{"compound": "MnBiS2Br", "space_group": "C2/m, no. 12", "method": "HSE06", "remark": "not the ground state", "volume [Å³/atom]": 24.2}